{"formula": "α-cristobalite SiO2(101) with 4.9 single silanols per nm²", "case": "band of the O-H stretch of weakly hydrogen-bonded OH bonded to Si (the lower in wavenumber of 2 such; one mode per cell) at the reacting site after the step O-Hf(C5H5)(OH)2* + H2O → O-Hf(OH)3* + CpH (earlier: HfCp(NMe2)3 binds at O-H and loses NMe2 as HNMe2, then H2O replaces the grafted group's NMe2 with OH, releasing HNMe2 (twice)), 1.6 nm² cell", "xc": "r2SCAN+rVV10", "remark": "such values missed their lab check in r2SCAN+rVV10; the product may have lower forms", "harmonic vibrational frequency [cm-1]": 3711, "harmonic wavenumber after deuteration (H → D) [cm-1]": 2703}
{"formula": "p(2×2) buckled-dimer reconstruction of clean Si(100)", "case": "band of the C-C stretch of CH3 bonded to C (mixed with the rock of CH3 bonded to C; the highest in wavenumber of 3 such; 3 modes per cell) at the reacting site after the step Hf(NEtMe)4 → Hf(NEtMe)3* + NEtMe*, computational cell 1.2 nm² in area", "xc": "r2SCAN+rVV10", "remark": "the product may have lower forms", "harmonic freq. (intensity-weighted avg.) [cm-1]": 1058}
{"formula": "wurtzite gallium mononitride", "case": "(Si_Ga–V_Ga) defect complex, charge -1, C1 symmetry, local vibrational mode: the highest of 6 found about its light atoms, mainly a stretch of N-Si", "xc": "r2SCAN meta-GGA", "remark": "the defect has a further local mode, which wasn't calculated", "harmonic frequency [cm-1]": 935, "harmonic LVM frequency ω with ³⁰Si instead of ²⁸Si as the defect Si atom [cm-1]": 928, "harmonic vibrational frequency with one ¹⁴N atom 1.69 Å from the defect's Si replaced by ¹⁵N [cm-1]": 912}